SrCaAu2Ga2 (P-3m1) by DFT-r2SCAN -> bulk modulus 60 GPa
V₂Pd₈Pt (C2/m) by DFT-r2SCAN -> mean Bader charge (V) 1.23 e, mean Bader charge (Pd) -0.27 e, mean Bader charge (Pt) -0.29 e
Ti₃S₄ (P6₃/m) by DFT-r2SCAN -> plasma frequency 1.84 eV, rms Fermi velocity 3.02 ×10⁵ m/s, resistivity times mean free path 46.2 ×10⁻¹⁶ Ω m², lowest plasma frequency 1.66 eV, highest plasma frequency 1.92 eV, resistivity times mean free path along best axis 42.5 ×10⁻¹⁶ Ω m²
TiNbGa₆ (P4/mmm) by DFT-r2SCAN -> unscreened plasma energy of free electrons 3.19 eV, least unscreened plasma energy over polarisations 2.98 eV, lowest plasmon 15.77 eV, sunlight absorbed by an opaque piece 47 %, daylight through a 10 nm film 16 %, width of hyperbolic range 0.00 eV
Pt₆InAs (P4/mmm) by DFT-r2SCAN -> nearest neighbours (Pt–As) 2.79 Å, nearest neighbours (Pt–Pt) 2.79 Å, nearest neighbours (Pt–In) 2.83 Å
La2O2(CO3) (Ama2) by DFT-r2SCAN -> shear modulus 44.2 GPa, Young's modulus 118 GPa, Poisson ratio 0.33, density 5.33 g/cm³, hydrostatic bulk modulus 112 GPa, universal anisotropy index 0.51
La₃SiSb (Cmmm) by r2SCAN+rVV10 -> interband ε2 (3 eV) 12, interband ε2 (5 eV) 8.1
Th2IrI2 (C2/m) by r2SCAN+rVV10 -> reflectance (450 nm) 31 %, reflectance (550 nm) 25 %, reflectance (633 nm) 26 %, reflectance (650 nm) 26 %
La₂Ag₂Ga (C2/m) by DFT-r2SCAN -> volume 26.1 Å³/atom
BaSr7Cu2Co6O24 (Amm2) by r2SCAN+U -> quadrupole coupling size (Cu) 13.4 MHz, highest NQR line (Cu) 6.71 MHz
Eu2Sc2Sn2O (I4/mmm) by DFT-r2SCAN -> colour CIELAB (L*) 70, colour CIELAB (a*) -2, colour CIELAB (b*) 4, colour CIELAB (C*) 5
Bi3IrS6 (P21/m) by r2SCAN+rVV10 -> electron mass (at 3° from the normal to the bc plane) 0.44 m_e, electron mass (along b) 0.68 m_e, electron mass (at 3° from c) 1.6 m_e
Ta₅Tc₃ (P4/mmm) by DFT-r2SCAN -> formation energy -0.48 eV/atom
Y4ZnInO (Cmcm) by DFT-r2SCAN -> colour CIELAB (L*) 76, colour CIELAB (a*) 2, colour CIELAB (b*) 3, colour CIELAB (C*) 3
MnCu₃ (Pm3̄m) by DFT-r2SCAN -> unscreened plasma energy of free electrons 5.89 eV, lowest plasmon 10.99 eV, sunlight absorbed by an opaque piece 33 %, daylight through a 10 nm film 24 %, mean interband ε2 from 800 to 2500 nm 28
Sc2MnSnC (P4/mmm) by DFT-r2SCAN -> formation energy -0.67 eV/atom
CsYbI3 (Pnma) by r2SCAN+rVV10 -> shear modulus 8.5 GPa, Young's modulus 22.1 GPa, Poisson ratio 0.30, density 5.17 g/cm³, hydrostatic bulk modulus 18.4 GPa, universal anisotropy index 0.76
NaBa₂Ag₂ (P4/mbm) by DFT-r2SCAN -> permittivity at 633 nm (ε1) -5.1, permittivity at 633 nm (ε2) 6.8
LiNpSn₂Cl₈ (P1̄) by r2SCAN+rVV10 -> electron density of states mass 13 m_e, effective density of conduction states at 300 K 1.1e+21 per cm³, distance to the next conduction band of its spin 0.10 eV, distance to the conduction bottom of the other spin 0.49 eV, hole mass 16 m_e, hole density of states mass 6.9 m_e
LaIn3 (Pm-3m) by DFT-r2SCAN -> interband ε2 (0.5 eV) 42, interband ε2 (0.75 eV) 22, interband ε2 (1 eV) 44, interband ε2 (1.25 eV) 42, interband ε2 (1.5 eV) 39, interband ε2 (2 eV) 22
VCoCuGa (F4̄3m) by DFT-r2SCAN -> volume 12.1 Å³/atom
FePd₂Se₆ (C2/m) by r2SCAN+rVV10 -> largest spin moment within a sphere 2.38 μB
MgPd₆Pt₅ (Cmmm) by DFT-r2SCAN -> electrons per atom (filled shells, Pd 4d) 9.3, band centre from the Fermi level (filled shells, Pd 4d) -2.74 eV, electrons per atom (filled shells, Pt 5d) 9.0, band centre from the Fermi level (filled shells, Pt 5d) -2.98 eV
Ta₂V₃Si (P6₃/mmc) by DFT-r2SCAN -> formation energy -0.37 eV/atom
ThNi₄Cd (F4̄3m) by DFT-r2SCAN -> mean Bader charge (Th) 1.58 e, mean Bader charge (Ni) -0.41 e, mean Bader charge (Cd) 0.07 e
AgSbF₆ (silver hexafluoroantimonate(V)) (P3̄1c) by DFT-r2SCAN -> formation energy -2.22 eV/atom
Ba3IrO6 (P4/mnc) by r2SCAN shifted to the HSE06 gap -> refractive index at long wavelengths 2.27, electronic permittivity 5.17, refractive index at 589 nm 2.57, birefringence at long wavelengths 0.051, birefringence at 589 nm 0.171, onset of direct absorption at 1 per μm 2.28 eV
Ba₂Pt₄Zn₃Ge (P4̄m2) by DFT-r2SCAN -> resistivity times mean free path along worst axis 58.0 ×10⁻¹⁶ Ω m²
LiV2O5 (Pmn21) by r2SCAN+U -> distance to the next valence band of its spin 0.00 eV
Pt(PO₄)(OH) (P1̄) by DFT-r2SCAN -> formation energy -1.44 eV/atom
ScMnFeSi₂ (I4̄m2) by DFT-r2SCAN -> formation energy -0.57 eV/atom
Ba₅Eu (Cmmm) by DFT-r2SCAN -> magnetisation 0.26 T, spin polarisation at Fermi level 2 %